Formula & Symmetry & Theory & V/N [Å³ per atom] \\
\hline
Cu$_{2}$ZnGaTe$_{4}$ & I$\bar{4}$ & DFT (r2SCAN) & 26.9 \\